Calculations on HfZrNi₂Au (No. 65) with DFT (PBEsol) yield an average DOS within approximately ±0.2 eV of the Fermi level of 0.586 states/eV per atom. Calculations on Zr₆PtSn (No. 200) with r²SCAN+rVV10 yield an enthalpy of formation of -0.53 eV per atom. Calculations on Ge3Si4C3 (Cm) with r2SCAN meta-GGA yield a length of lattice vector a of 18.37 Å, a lattice parameter b of 3.350 Å, a length of lattice vector c of 4.806 Å, a calculated density of 4.258 g/cc, a nearest-neighbor distance averaged over all atoms of 2.014 Å and an angle β between the conventional lattice vectors a and c of 105.0 degrees. With N12-SX, we obtain for SrPb₂Te₃ (No. 164) a calculated minimum direct band gap of 1.758 eV. Calculations on ZrTiFe₂Ir₂Ga₂ (No. 115) with r2SCAN meta-GGA yield an atomic volume of 14.0 Å³ per atom. With HSE06 hybrid DFT, we obtain for Mg₄SSe₂Te (No. 121) an enthalpy of formation of -1.34 eV per atom. With r²SCANh, we obtain for KGaBr₆ (No. 1) a calculated minimum direct band gap of 3.229 eV. Calculations on Pb2HgZn2Se5 (R3m) with SevenNet-l3i5 (machine-learned potential) yield an atomic volume of 30.8 Å³ per atom. Calculations on InAlPSb (No. 11) (+1% biaxial strain parallel to (001)) with DFT (PBEsol) yield an average DOS within approximately ±0.2 eV of the Fermi level of 0.303 states/eV per atom, a strain energy Es of 1.701 meV/atom and an average in-plane stress (tensile positive) of 1.080 GPa. Calculations on Ge3Sn8C (P3m1) (-3% biaxial strain in the (0001) plane) with DFT (PBEsol) yield an atomic volume of 27.3 Å³ per atom. Calculations on Sr₂LuFeO₆ (No. 225) (+1% biaxial strain parallel to (001)) with r2SCAN meta-GGA (remark: not the ground state) yield an atomic volume of 12.9 Å³ per atom. Calculations on Ti3S5Se (R3) with optB88-vdW (remark: doubtful: it includes the strain energy of another functional's geometry) yield an enthalpy of formation of -1.57 eV per atom. With r2SCAN meta-GGA, we obtain for ZrCoPtAl (No. 216) an atomic volume of 15.6 Å³ per atom. With r2SCAN meta-GGA, we obtain for HfNi₄Hg (No. 216) an atomic volume of 13.2 Å³ per atom. Calculations on SrCaTiO₄ (No. 63) with r2SCAN meta-GGA yield an atomic volume of 13.1 Å³ per atom. With GFN1-xTB (tight binding), we obtain for Ge₇C (No. 215) an average DOS within approximately ±0.2 eV of the Fermi level of 0.092 states/eV per atom. With MACE-MPA-0 (machine-learned potential), we obtain for Cd₂HgO₃ (No. 44) a bulk modulus K of 87 GPa. With WC, we obtain for FeTi2BiO6 (I4mm) (on the lattice of ScTi2BiO6) a magnetization M of 0.43 Bohr magnetons per atom. Calculations on Ca₂B₂SiO₇ (No. 113) with r2SCAN meta-GGA yield an enthalpy of formation of -3.11 eV per atom. With HSE06 hybrid DFT, we obtain for Pd₁₀Au₂In₃Bi (No. 47) (remark: doubtful: it includes the strain energy of another functional's geometry) an enthalpy of formation of -0.56 eV per atom. Calculations on CdSn₂S₃ (No. 139) with MACE-MPA-0 (machine-learned potential) yield an atomic volume of 24.4 Å³ per atom. Calculations on MnFe₂Ni (No. 123) (-0.8% biaxial strain parallel to (001)) with DFT (PBEsol) (remark: doubtful) yield a magnetization M of 0.68 Bohr magnetons per atom. With MS1, we obtain for PtNi₃O₆ (No. 146) (remark: not the ground state) a magnetization M of 0.40 Bohr magnetons per atom. Calculations on Co₂Pd₂Cu₃ (No. 44) (+2% uniaxial deformation along [100]) with HSE06 hybrid DFT yield a magnetization M of 0.71 Bohr magnetons per atom. With HSE06 hybrid DFT, we obtain for MnCl₂ (manganese(II) chloride) (No. 125) (remark: doubtful: differences from other cells or methods may come from unequal k-meshes, smearings or other settings) a maximum local spin moment of 4.698 μB. With r2SCAN meta-GGA, we obtain for Ta₅Nb₃ (No. 229) (remark: without LO-TO splitting) a highest phonon wavenumber at q = 0 (without LO–TO splitting) of 196 cm^-1. With r2SCAN meta-GGA, we obtain for Zr₃TiAs₄ (No. 156) (pressure: 2.5 GPa) a length of lattice vector a of 3.760 Å, a length of lattice vector c of 12.62 Å, a calculated density of 6.679 g/cc, a nearest-neighbor distance averaged over all atoms of 2.641 Å, a min. As–1NN distance of 2.532 Å and a longest As bond length in the first coordination shell of 2.771 Å. Calculations on NaCdF₃ (No. 221) with PBEsol+D3(BJ) yield a median optical transition energy E_med of 10.75 eV, a Poisson's ratio (Voigt–Reuss–Hill average) of 0.375, a longitudinal wave velocity of the polycrystalline aggregate of 4.830 km/s, a vt (polycrystal) of 2.163 km/s and a θD from the mean sound velocity of 287.2 K. Calculations on VCu₃ (No. 59) with DFT-LDA yield an enthalpy of formation of 0.14 eV per atom. With DFT (PBEsol), we obtain for Cd₃Al₂Se₆ (No. 146) an atomic volume of 26.9 Å³ per atom. With PET-OMat-S+D3(BJ) (machine-learned potential), we obtain for Ga₂AlAs₃ (No. 8) an enthalpy of formation of -0.33 eV per atom. Calculations on Fe3Pt2Pd3 (P-4m2) (+1.5% biaxial strain in the (001) plane) with DFT (PBEsol) yield a length of lattice vector a of 3.849 Å, a length of lattice vector c of 7.488 Å, a calculated density of 13.13 g/cc, a nearest-neighbor distance averaged over all atoms of 2.667 Å, a min. Pd–1NN distance of 2.650 Å and a longest Pd bond length in the first coordination shell of 2.722 Å.